Simulation summary

Ho2O6S in C2/c, evaluated at temperature T = 600 K by r²SCAN -> κL along a 1.4 W/m-K, lattice thermal conductivity along the b axis 2.9 W/m-K, c-axis lattice thermal conductivity 2.6 W/m-K